Calculated properties

[optB88-vdW//rev-vdW-DF2] the reaction MoOCl4* → MoCl4* + O* on Mo(110) precovered with 10.7 Si per nm², 1.12 nm² cell (remark: the same calculation in rev-vdW-DF2 missed its lab check on clean surfaces' barriers): apparent activation energy relative to the gas-phase reactant = -2.16 eV, ΔE_TS relative to the clean surface (gas-phase reference for both) = 3.71 eV